DFT results

[PET-OMat-S (machine-learned potential)] Ni6PdPt (P-3m1), 2:2 superlattice: bulk modulus B0 = 197 GPa
[PET-OMat-S (machine-learned potential)] CeZrS4 (P4/mmm), 1 + 1 superlattice: bulk modulus B0 = 88 GPa